* Ni3In2Sn (space group Pmma, no. 51): r²SCAN net magnetization 0.0 μ_B/atom
* Sr2AlCrO5 (space group Ima2, no. 46): r²SCAN ρ 4.81 g cm⁻³, decomposition energy ΔEd (compound minus competing phases) -6 meV per atom, crystal binding energy relative to isolated atoms 5.77 eV per atom
* Ca7Cu16CoO32 (space group P1, no. 1): r²SCAN+U enthalpy of formation -1.4 eV per atom
* Mg7Al22O40 (space group C2, no. 5): HSE06 calculated electronic band gap 6.4 eV